When a gain peak (mostly the O-H stretch of hydrogen-bonded OH bonded to Si) in the infrared difference spectrum (after less before, reacting groups only, field normal to the surface, 20 cm-1 line width) of the step O-Ru(EtCp)* + N2H4 → O-Ru(NHNH2)* + EtCpH (earlier: Ru(EtCp)(dmpd) binds at O-H and loses dmpd as Hdmpd; dmpd = 2,4-dimethylpentadienyl) on Q³ α-cristobalite SiO2(101) surface (4.9 SiOH nm⁻²) (lateral cell size 1.6 nm²) is calculated with r2SCAN+rVV10 (remark: not checked against measurements; the product may have lower forms), the IR intensity increase ΔI per cell, as one line of the same peak height is 550 km/mol.